Simulation summary

compound & space group & system & method & energy relative to the unstrained cell [meV/atom] & uniaxial stress, positive in tension [GPa] \\
\hline
Au2 S1 & #224 & -0.8% uniaxial strain along [111] & CHGNet 0.3.0 (machine-learned potential) & 0.008 & 0.042 \\